clean TiN(100) vs. a-SiO2 with 4.1 OH/nm², initial uptake of MoOCl4 after the inhibitor acetylacetone (enol) (100 Pa; a layer with a one-molecule gap in each cell wherever it stays), under 10 Pa of precursor | transition-state theory on optB88-vdW//r2SCAN+rVV10 (no better than guessing on published processes) (remark: r2SCAN+rVV10 missed its lab check on sticking probabilities; first steps on ideal surfaces, not a film's selectivity; one patch of a glass that a learned potential made; the limits are for a further step that takes 1 s or no time; the slab has a lower form; this approach missed its lab check on selectivity; uptake on TiN(100) may be too high) | lower limit of log10 of the uptake rate on TiN(100) over that on SiO2 at 550 °C 0.1 | upper bound on log10(r_TiN(100)/r_SiO2) at 550 °C 2.4